Computed values

1. Li2GeSeS2 in Cmc21, orthorhombic: r2SCAN electron density of states mass 1.9 m_e, effective density of conduction states at 300 K 6.6e+19 per cm³, distance to the next conduction band 0.16 eV, hole mass 0.85 m_e, hole density of states mass 1.3 m_e, effective density of valence states at 300 K 3.8e+19 per cm³